- KC3O4N3 in C2/m: r²SCAN distance between the nearest oxygen and nitrogen atoms 1.24 Å, distance between the nearest carbon and nitrogen atoms 1.34 Å, shortest C–C bond length 1.42 Å, distance between the nearest potassium and oxygen atoms 2.82 Å
- Ca6AuIn2 in P42/mnm: r²SCAN N(E$_F$) including spin-orbit coupling 0.36 per eV per atom
- Cs3Sn4Br12 in Im-3m: r2SCAN+rVV10 Re ε$_r$ at 633 nm wavelength 5.6, imaginary permittivity ε″ at 633 nm 0.24
- Al$_3$Pr$_2$Ge$_4$ in Cmce, #64: r²SCAN number of 5d electrons per praseodymium atom in filled states 2.3, centroid of the occupied Pr 5d PDOS (E$_F$ = 0) -3.18 eV, number of 3p electrons per aluminum atom in filled states 1.9, centroid of the occupied Al 3p PDOS (E$_F$ = 0) -4.94 eV, number of 4s electrons per germanium atom in filled states 1.4, centroid of the occupied Ge 4s PDOS (E$_F$ = 0) -8.79 eV